{"formula": "monoclinic O₉P₂Te₂", "sg": "#9", "xc": "r2SCAN shifted to the HSE06 gap", "threshold energy for direct absorption of 1 per micrometer [eV]": 5.17, "theoretical energy difference ΔE (absorption onset minus band gap) [eV]": 0.10, "threshold energy for direct absorption of 10 per micrometer [eV]": 5.35, "direct absorption coefficient at 589 nm [per μm]": 0.00, "ideal PCE at 0.5 μm absorber thickness (direct transitions only) [%]": 0.0}
{"formula": "trigonal F₆HgKSc", "sg": "#163", "xc": "r2SCAN shifted to the HSE06 gap", "threshold energy for direct absorption of 1 per micrometer [eV]": 5.90, "theoretical energy difference ΔE (absorption onset minus band gap) [eV]": 0.51, "threshold energy for direct absorption of 10 per micrometer [eV]": 6.82, "direct absorption coefficient at 589 nm [per μm]": 0.00, "ideal PCE at 0.5 μm absorber thickness (direct transitions only) [%]": 0.0}
{"formula": "monoclinic Rb₂S₅Si₂", "sg": "#15", "xc": "r2SCAN+rVV10 shifted to the HSE06 gap", "threshold energy for direct absorption of 1 per micrometer [eV]": 4.64, "theoretical energy difference ΔE (absorption onset minus band gap) [eV]": 0.26, "threshold energy for direct absorption of 10 per micrometer [eV]": 5.03, "direct absorption coefficient at 589 nm [per μm]": 0.00, "ideal PCE at 0.5 μm absorber thickness (direct transitions only) [%]": 0.0}
{"formula": "tetragonal At₂Cl₂Cs₂Pb", "sg": "#139", "xc": "r2SCAN+rVV10 shifted to the HSE06 gap", "threshold energy for direct absorption of 1 per micrometer [eV]": 2.99, "theoretical energy difference ΔE (absorption onset minus band gap) [eV]": 0.02, "threshold energy for direct absorption of 10 per micrometer [eV]": 3.87, "direct absorption coefficient at 589 nm [per μm]": 0.00, "ideal PCE at 0.5 μm absorber thickness (direct transitions only) [%]": 4.6}
{"formula": "defect chalcopyrite Al₂HgS₄", "xc": "r2SCAN shifted to the HSE06 gap", "threshold energy for direct absorption of 1 per micrometer [eV]": 3.25, "theoretical energy difference ΔE (absorption onset minus band gap) [eV]": 0.12, "threshold energy for direct absorption of 10 per micrometer [eV]": 3.88, "direct absorption coefficient at 589 nm [per μm]": 0.00, "ideal PCE at 0.5 μm absorber thickness (direct transitions only) [%]": 2.4}
{"formula": "rhombohedral NaPaS₃", "sg": "#148", "xc": "r2SCAN+rVV10 shifted to the HSE06 gap", "threshold energy for direct absorption of 1 per micrometer [eV]": 3.26, "theoretical energy difference ΔE (absorption onset minus band gap) [eV]": 0.09, "threshold energy for direct absorption of 10 per micrometer [eV]": 3.36, "direct absorption coefficient at 589 nm [per μm]": 0.00, "ideal PCE at 0.5 μm absorber thickness (direct transitions only) [%]": 2.4}
{"formula": "BiZnO2I", "sg": "P21/m", "xc": "r2SCAN shifted to the HSE06 gap with spin–orbit coupling", "threshold energy for direct absorption of 1 per micrometer [eV]": 3.14, "theoretical energy difference ΔE (absorption onset minus band gap) [eV]": 0.32, "threshold energy for direct absorption of 10 per micrometer [eV]": 3.57, "direct absorption coefficient at 589 nm [per μm]": 0.00, "ideal PCE at 0.5 μm absorber thickness (direct transitions only) [%]": 3.2}
{"formula": "monoclinic BaCrF₄", "sg": "#12", "xc": "r2SCAN+U shifted to the HSE06 gap", "threshold energy for direct absorption of 1 per micrometer [eV]": 4.93, "theoretical energy difference ΔE (absorption onset minus band gap) [eV]": 0.66, "threshold energy for direct absorption of 10 per micrometer [eV]": 6.56, "direct absorption coefficient at 589 nm [per μm]": 0.00, "ideal PCE at 0.5 μm absorber thickness (direct transitions only) [%]": 0.0}
{"formula": "monoclinic LaNa₉S₁₂Si₄", "sg": "#5", "xc": "r2SCAN shifted to the HSE06 gap", "threshold energy for direct absorption of 1 per micrometer [eV]": 3.80, "theoretical energy difference ΔE (absorption onset minus band gap) [eV]": 0.31, "threshold energy for direct absorption of 10 per micrometer [eV]": 4.58, "direct absorption coefficient at 589 nm [per μm]": 0.00, "ideal PCE at 0.5 μm absorber thickness (direct transitions only) [%]": 0.5}
{"formula": "Rb2S2O3·H2O", "sg": "C2/m", "xc": "r2SCAN shifted to the HSE06 gap", "threshold energy for direct absorption of 1 per micrometer [eV]": 5.04, "theoretical energy difference ΔE (absorption onset minus band gap) [eV]": 0.23, "threshold energy for direct absorption of 10 per micrometer [eV]": 5.67, "direct absorption coefficient at 589 nm [per μm]": 0.00, "ideal PCE at 0.5 μm absorber thickness (direct transitions only) [%]": 0.0}
{"formula": "CaSeO3", "sg": "P21", "xc": "r2SCAN shifted to the HSE06 gap", "threshold energy for direct absorption of 1 per micrometer [eV]": 5.76, "theoretical energy difference ΔE (absorption onset minus band gap) [eV]": 0.23, "threshold energy for direct absorption of 10 per micrometer [eV]": 6.16, "direct absorption coefficient at 589 nm [per μm]": 0.00, "ideal PCE at 0.5 μm absorber thickness (direct transitions only) [%]": 0.0}
{"formula": "monoclinic Br₄PbV", "sg": "#12", "xc": "r2SCAN+U+rVV10 shifted to the HSE06 gap", "threshold energy for direct absorption of 1 per micrometer [eV]": 3.36, "theoretical energy difference ΔE (absorption onset minus band gap) [eV]": 0.38, "threshold energy for direct absorption of 10 per micrometer [eV]": 4.66, "direct absorption coefficient at 589 nm [per μm]": 0.00, "ideal PCE at 0.5 μm absorber thickness (direct transitions only) [%]": 2.3}
{"formula": "monoclinic Cu₃La₄MoO₁₂", "sg": "#11", "xc": "r2SCAN shifted to the HSE06 gap", "threshold energy for direct absorption of 1 per micrometer [eV]": 3.14, "theoretical energy difference ΔE (absorption onset minus band gap) [eV]": 0.14, "threshold energy for direct absorption of 10 per micrometer [eV]": 3.32, "direct absorption coefficient at 589 nm [per μm]": 0.00, "ideal PCE at 0.5 μm absorber thickness (direct transitions only) [%]": 3.4}
{"formula": "Sr3PoO6", "sg": "P21/c", "xc": "r2SCAN shifted to the HSE06 gap", "threshold energy for direct absorption of 1 per micrometer [eV]": 3.88, "theoretical energy difference ΔE (absorption onset minus band gap) [eV]": 0.39, "threshold energy for direct absorption of 10 per micrometer [eV]": 4.15, "direct absorption coefficient at 589 nm [per μm]": 0.00, "ideal PCE at 0.5 μm absorber thickness (direct transitions only) [%]": 0.2}
{"formula": "C8H20N10Ni", "sg": "P21/c", "xc": "r2SCAN+rVV10 shifted to the HSE06 gap", "threshold energy for direct absorption of 1 per micrometer [eV]": 4.67, "theoretical energy difference ΔE (absorption onset minus band gap) [eV]": 0.05, "threshold energy for direct absorption of 10 per micrometer [eV]": 5.71, "direct absorption coefficient at 589 nm [per μm]": 0.00, "ideal PCE at 0.5 μm absorber thickness (direct transitions only) [%]": 0.0}
{"formula": "LiTlGeF6", "sg": "P312", "xc": "r2SCAN shifted to the HSE06 gap with spin–orbit coupling", "threshold energy for direct absorption of 1 per micrometer [eV]": 6.07, "theoretical energy difference ΔE (absorption onset minus band gap) [eV]": 0.10, "threshold energy for direct absorption of 10 per micrometer [eV]": 6.17, "direct absorption coefficient at 589 nm [per μm]": 0.00, "ideal PCE at 0.5 μm absorber thickness (direct transitions only) [%]": 0.0}
{"formula": "trigonal B₂BaF₂O₆Zn₃", "sg": "#147", "xc": "r2SCAN shifted to the HSE06 gap", "threshold energy for direct absorption of 1 per micrometer [eV]": 6.37, "theoretical energy difference ΔE (absorption onset minus band gap) [eV]": 0.69, "threshold energy for direct absorption of 10 per micrometer [eV]": 7.17, "direct absorption coefficient at 589 nm [per μm]": 0.00, "ideal PCE at 0.5 μm absorber thickness (direct transitions only) [%]": 0.0}
{"formula": "rhombohedral yttrium hydride oxide", "sg": "#166", "xc": "r2SCAN shifted to the HSE06 gap", "threshold energy for direct absorption of 1 per micrometer [eV]": 4.94, "theoretical energy difference ΔE (absorption onset minus band gap) [eV]": 0.87, "threshold energy for direct absorption of 10 per micrometer [eV]": 5.06, "direct absorption coefficient at 589 nm [per μm]": 0.00, "ideal PCE at 0.5 μm absorber thickness (direct transitions only) [%]": 0.0}
{"formula": "hexagonal K₃LaO₇Si₂", "sg": "#194", "xc": "r2SCAN shifted to the HSE06 gap", "threshold energy for direct absorption of 1 per micrometer [eV]": 6.40, "theoretical energy difference ΔE (absorption onset minus band gap) [eV]": 1.35, "threshold energy for direct absorption of 10 per micrometer [eV]": 7.16, "direct absorption coefficient at 589 nm [per μm]": 0.00, "ideal PCE at 0.5 μm absorber thickness (direct transitions only) [%]": 0.0}
{"formula": "orthorhombic Br₂CdCl₂Tl₂", "sg": "#40", "xc": "r2SCAN+rVV10 shifted to the HSE06 gap", "threshold energy for direct absorption of 1 per micrometer [eV]": 3.99, "theoretical energy difference ΔE (absorption onset minus band gap) [eV]": 0.24, "threshold energy for direct absorption of 10 per micrometer [eV]": 4.53, "direct absorption coefficient at 589 nm [per μm]": 0.00, "ideal PCE at 0.5 μm absorber thickness (direct transitions only) [%]": 0.1}
{"formula": "triclinic C₈H₁₀Br₃NO₈Pb", "sg": "#2", "xc": "r2SCAN+rVV10 shifted to the HSE06 gap", "threshold energy for direct absorption of 1 per micrometer [eV]": 4.04, "theoretical energy difference ΔE (absorption onset minus band gap) [eV]": 0.16, "threshold energy for direct absorption of 10 per micrometer [eV]": 4.30, "direct absorption coefficient at 589 nm [per μm]": 0.00, "ideal PCE at 0.5 μm absorber thickness (direct transitions only) [%]": 0.0}
{"formula": "monoclinic F₆Fr₃Ir", "sg": "#12", "xc": "r2SCAN shifted to the HSE06 gap", "threshold energy for direct absorption of 1 per micrometer [eV]": 5.73, "theoretical energy difference ΔE (absorption onset minus band gap) [eV]": 1.72, "threshold energy for direct absorption of 10 per micrometer [eV]": 8.15, "direct absorption coefficient at 589 nm [per μm]": 0.00, "ideal PCE at 0.5 μm absorber thickness (direct transitions only) [%]": 0.0}
{"formula": "monoclinic Br₈Rb₂Sn₃", "sg": "#12", "xc": "r2SCAN+rVV10 shifted to the HSE06 gap", "threshold energy for direct absorption of 1 per micrometer [eV]": 3.51, "theoretical energy difference ΔE (absorption onset minus band gap) [eV]": 0.24, "threshold energy for direct absorption of 10 per micrometer [eV]": 3.89, "direct absorption coefficient at 589 nm [per μm]": 0.00, "ideal PCE at 0.5 μm absorber thickness (direct transitions only) [%]": 1.3}
{"formula": "Cs3TlFe2Cl8", "sg": "C2", "xc": "r2SCAN+U+rVV10 shifted to the HSE06 gap", "threshold energy for direct absorption of 1 per micrometer [eV]": 3.84, "theoretical energy difference ΔE (absorption onset minus band gap) [eV]": 0.04, "threshold energy for direct absorption of 10 per micrometer [eV]": 4.69, "direct absorption coefficient at 589 nm [per μm]": 0.00, "ideal PCE at 0.5 μm absorber thickness (direct transitions only) [%]": 0.1}